DFT results

Formula & Symmetry & Method & Result \\
\hline
Al$_{2}$Au$_{2}$Th & #129 & r2SCAN meta-GGA & elastic shear modulus 54.9 GPa; modulus of elasticity 144 GPa; Poisson coefficient 0.31; mass density 11.2 g/cc; K 126 GPa; universal anisotropy index A^U 0.34 \\
LiBa2AlS4 & P21/m & r²SCAN + SOC & bandgap (r2SCAN, SOC included) 2.63 eV \\